Computed values

Calculations on the (10-10) facet of PtCu₂ (space group No. 164) (6.9 Å slab) with PET-MAD-S 1.6 (machine-learned potential) yield a surface energy of 1.92 J/m².

With r²SCAN+SOC, we obtain for the (10-10) surface of Hf2Zr3N4 (space group P-3m1) (5.6 Å film) (remark: doubtful: it includes the strain energy of another functional's geometry) a surface energy of 2.53 J/m².

With PET-MAD-S 1.6 (machine-learned potential), we obtain for the (101) facet of KGaPo₂ (space group No. 140) (8.2 Å slab) a surface energy of 0.32 J/m².

With PBEsol, we obtain for the (110) facet of In₂MnZr₂Se₆ (space group No. 12) (10.9 Å slab) a surface energy of 0.52 J/m².

With optB88-vdW, we obtain for the (100) facet of In₂GaAl₂As₅ (space group No. 5) (4.6 Å slab) (remark: doubtful: it includes the strain energy of another functional's geometry) a surface energy of 1.00 J/m².

Calculations on the (100) facet of Au₄Cu₄In (space group No. 87) (8.0 Å slab) with HSE06 (remark: doubtful: it includes the strain energy of another functional's geometry) yield a surface energy of 0.90 J/m².

With PBEsol, we obtain for the (110) facet of B2 VRu (space group No. 221) (10.5 Å slab) a surface energy of 2.59 J/m².

Calculations on the (11-20) surface of PtAg3 (space group R-3m) (7.0 Å film) with EAM (force field) yield a surface energy of 1.38 J/m².

Calculations on the (10-11) facet of AlB2-type ScB₂ (12.8 Å slab) with PBEsol yield a surface energy of 2.59 J/m².

With HSE03, we obtain for the (110) facet of Cr₄Al (space group No. 87) (9.0 Å slab) (remark: doubtful: it includes the strain energy of another functional's geometry) a surface energy of 3.67 J/m².

Calculations on the (11-20) facet of YLuO₃ (space group No. 161) (8.5 Å slab) with SevenNet-0+D3(BJ) (machine-learned potential) yield a surface energy of 1.53 J/m².

Calculations on the (10-10) surface of NaN3 (space group R-3m) (8.4 Å film) with r2SCAN yield a surface energy of 0.47 J/m².

With r2SCAN, we obtain for the (101) facet of Ti₃Ir₂Pt (space group No. 123) (11.1 Å slab) a surface energy of 2.44 J/m².

Calculations on the (110) surface of Nb2VMo (space group Fm-3m) (8.9 Å film) with r2SCAN yield a surface energy of 2.48 J/m².

Calculations on the (110) facet of LaNiBi (space group No. 216) (4.7 Å slab) with PBEsol yield a surface energy of 0.91 J/m².

With EAM (force field), we obtain for the (110) facet of Au₅Ag₄Al (space group No. 123) (8.3 Å slab) a surface energy of 1.03 J/m².

Calculations on the (110) surface of NiFe2Se4 (space group C2/m) (9.9 Å film) with r2SCAN (remark: doubtful) yield a surface energy of 0.29 J/m².

Calculations on the (110) surface of V5CoPt4 (space group P4/mmm) (7.5 Å film) with SevenNet-0 (machine-learned potential) yield a surface energy of 1.98 J/m².

With r2SCAN, we obtain for the (110) surface of Hf3MnN (space group Cmcm) (6.2 Å film) (remark: doubtful) a surface energy of 1.83 J/m².

Calculations on the (100) facet of HfNiGe₂ (space group No. 129) (3.8 Å slab) with HSE06 (remark: doubtful: it includes the strain energy of another functional's geometry) yield a surface energy of 1.62 J/m².

Calculations on the (001) facet of Nb₂V₂C₃ (space group No. 12) (14.9 Å slab) with PBEsol yield a surface energy of 2.55 J/m².

Calculations on the (100) facet of RbKCdO₂ (space group No. 107) (8.0 Å slab) with MACE-MPA-0 (machine-learned potential) yield a surface energy of 0.30 J/m².

Calculations on the (11-20) facet of L11 AuCu (12.7 Å slab) with r2SCAN yield a surface energy of 1.26 J/m².

With MACE-MPA-0+D3(BJ) (machine-learned potential), we obtain for the (010) facet of Gd₂Si₂O₇ (space group No. 14) (5.5 Å slab) a surface energy of 1.35 J/m².